Calculated properties

SrSnAs2 (space group I4/mcm)
functional: HSE06 with spin-orbit coupling
E_g (HSE06+SOC): 0.38 eV
HSE06 spin splitting at the valence band maximum: 0.000 meV
HSE06 valence-band-edge Rashba constant: 0.00 eV Å
conduction-band-edge spin splitting calculated with HSE06: 0.000 meV
CBM Rashba splitting coefficient calculated with HSE06: 0.00 eV Å
valley splitting at the valence band maximum (HSE06): 0.000 meV